Task: estimate the rev-vdW-DF2 result for Si9C7 (space group P3m1) (on the lattice of Ge9C7) (remark: doubtful: a control may not isolate what it is meant to, or may not be quite as described).
Answer: density of states within about 0.4 eV of the Fermi energy 0.177 states/eV per atom